{"formula": "M'-type YbTaO4(010)", "case": "terminated by 2 O, with Yb beneath", "xc": "r2SCAN meta-GGA", "tensile surface stress τ averaged over in-plane directions [N/m]": 1.5}
{"formula": "ZrFe4Al8", "sg": "I4/mmm", "case": "(110) surface, ending in half a plane of Fe over 2 Al", "xc": "r2SCAN meta-GGA", "tensile surface stress τ averaged over in-plane directions [N/m]": 0.8}